## Mg2Rh5BeB2 [P4/mbm, #127]
DFT (r2SCAN) results
single-crystal elastic constant C11: 323 GPa
single-crystal elastic constant C12: 155 GPa
single-crystal elastic constant C13: 107 GPa
single-crystal elastic constant C33: 415 GPa
single-crystal elastic constant C44: 78.7 GPa
single-crystal elastic constant C66: 113 GPa